Calculated properties

Crystal, Space group, Functional, Result
Cs2YbBr2F2, "I4/mmm, No. 139", HSE06 hybrid DFT, calculated E_g 2.91 eV
C12H14N2O2S2, "P-1, No. 2", r²SCAN+rVV10, number of 2p electrons per nitrogen atom in filled states 3.7; occupied N 2p band centre relative to the VBM -6.16 eV; number of 3p electrons per sulfur atom in filled states 4.1; occupied S 3p band centre relative to the VBM -2.08 eV
Ba3Fe2MoO9, "P-3m1, No. 164", HSE06 hybrid DFT, max. abs. magnetic moment per Fe atom (within atomic spheres) 3.91 μ_B
Ba2Au5In3, "P-4m2, No. 115", r2SCAN meta-GGA, hyperbolic bandwidth 0.00 eV; avg. Im ε_inter for λ from 800 to 2500 nm 33
KBiMgI6, "P312, No. 149", r²SCAN+rVV10, electron effective mass in the ab plane 1.1 m_0; effective mass of electrons along the crystallographic c axis 0.77 m_0
RuRh5Al6, Immm, r2SCAN meta-GGA, worst-axis ρ_0λ 27.0 ×10⁻¹⁶ Ω m²
KNpO3, "Pnma, No. 62", r2SCAN meta-GGA, effective valence band density of states (300 K) 9.6e+20 cm⁻³; spacing between the uppermost valence band and the next one of like spin 0.00 eV; E_VBM − E_VBM(opposite spin) 1.58 eV
Ba2Pt2Zn, "Immm, No. 71", r2SCAN meta-GGA, spectral reflectance R(λ) at 450 nm 42 %; spectral reflectance R(λ) at 550 nm 43 %; spectral reflectance R(λ) at 633 nm 42 %; spectral reflectance R(λ) at 650 nm 42 %
Eu2SI2, "R-3m, No. 166", r²SCAN+rVV10, absolute difference between majority- and minority-spin VBM energies 2.52 eV; opposite-spin CBM relative to the overall CBM 0.54 eV
Cs2BaPbF6, Fm-3m, r2SCAN meta-GGA, minimum Pb–F interatomic distance 2.42 angstrom; minimum Ba–F interatomic distance 2.53 angstrom; minimum Cs–F interatomic distance 3.50 angstrom
HfZrNb2, "Cmm2, No. 35", r2SCAN meta-GGA, EFG V_zz (Hf) -5.44 ×10²¹ V/m²; asymmetry parameter of the electric field gradient at Hf 0.92; magnitude of the Hf quadrupole coupling constant 443 MHz; highest ν_NQR(Hf) 86.3 MHz; EFG V_zz (Zr) -5.38 ×10²¹ V/m²; asymmetry parameter of the electric field gradient at Zr 0.06
Ta4GaC2P, "P-6m2, No. 187", r2SCAN meta-GGA, elastic stiffness C11 368 GPa; elastic stiffness C12 110 GPa; elastic stiffness C13 176 GPa; elastic stiffness C33 344 GPa; elastic stiffness C44 182 GPa
K3At2Cl, P-3m1, r²SCAN+rVV10 shifted to the HSE06 gap, "ordinary index n_o at 589 nm (E ⊥ c) 1.80; n (E ∥ c, λ = 589 nm) 1.81"
Li3Pb2Br7, "Cmc2_1, No. 36", r²SCAN+rVV10, calculated E_g 3.47 eV
Co2Rh, "Cm, No. 8", r2SCAN meta-GGA, V/N 12.0 A^3/atom
Sr2SnS5, P21212, r2SCAN meta-GGA, number of 5s electrons per tin atom in filled states 1.2; occupied Sn 5s band centre relative to the VBM -7.75 eV; number of 5p electrons per tin atom in filled states 1.9; number of 3p electrons per sulfur atom in filled states 4.9; occupied S 3p band centre relative to the VBM -2.04 eV